Calculated properties

WC gives Cd<sub>2</sub>MgSe<sub>2</sub>Te [P3m1, #156] a computed band gap of 0.6 eV.

DFT (r2SCAN) gives Cd2Sn2As2PSb [C2] a volume per atom of 29 Å³ per atom.

hybrid DFT (HSE06) gives InAu2Al [P4/mmm] (remark: without LO-TO splitting) a highest phonon wavenumber at q = 0 (without LO–TO splitting) of 177 cm^-1.

DFT (r2SCAN) predicts that Ba<sub>5</sub>Sb<sub>4</sub> [Cmce, #64] (remark: doubtful) has a static dielectric constant κ of 19.

mBEEF predicts that Mo<sub>2</sub>TiTe<sub>6</sub> [R-3, #148] (same cell size and shape as Hf<sub>2</sub>TiTe<sub>6</sub>) has a net spin moment of 0.5 Bohr magnetons per atom.

DFT (r2SCAN) gives NaHgBiS<sub>4</sub> [I-4, #82] an E<sub>f</sub> of -0.3 eV/atom.

DFT (r2SCAN) predicts that SrHOI [P6<sub>3</sub>mc, #186] (under an applied pressure of 1.5 GPa) (remark: without LO-TO splitting) has a highest phonon wavenumber at q = 0 (without LO–TO splitting) of 3720 cm^-1.

PET-OMat-S (machine-learned potential) predicts that BaMgSb [I4/mmm, #139] has a minimum optical phonon frequency ω<sub>min</sub> at the Γ point (imaginary modes negative) of 43.78 cm^-1.